unpassivated monoclinic HfO₂(1̄11) surface, reaction MoCl5 → MoCl4* + Cl* (dissociative adsorption), 1.31 nm² cell by r²SCAN+rVV10 (remark: this method missed its lab check on barriers) -> activation barrier (from the adsorbed state) 0.30 eV, transition-state energy (relative to the separated reactants) -3.28 eV, reverse barrier 0.55 eV
initially clean m-ZrO₂(1̄11) with an adsorbed HBr density of 3.0 × 10¹⁴ cm⁻², 1.33 nm² cell by r²SCAN+rVV10 (remark: a rebuilt layer, which a real surface needn't reach) -> mean Bader charge (added Br bonded to 1 Zr) -0.69 e, mean Br-Zr bond length (added Br bonded to 1 Zr) 2.760 Å
Si-N hydrolysis step in acidic wet etching of SiCN (modeled by the Si(NH₂)₃-NHCH₃ cluster) with aqueous H₃O⁺, 3 further explicit waters, etchant at 1 mol/L, associative path by LC-ωPBE-D3(BJ)/SMD//B3LYP-D4 (remark: this method missed its lab check; probably overstates the barrier, as another protonated group would leave first; ωB97M-V's Si-N barriers are far below those from measured etch rates) -> Gibbs energy barrier at 25 °C (largest rise from the reactants or any minimum reached first) 45.6 kJ/mol, log10 of the Eyring rate per bond in s⁻¹ (25 °C, 1 mol/L of etchant) 4.8
a free-standing (001) film of 9 cation layers cut from rutile (P42/mnm) TiO2, bare by r²SCAN+rVV10 (remark: not checked against measurements) -> mean bond length of O bound to 2 cations (at the surface) 1.87 Å, mean Bader charge of O bound to 2 cations (at the surface) -1.14 e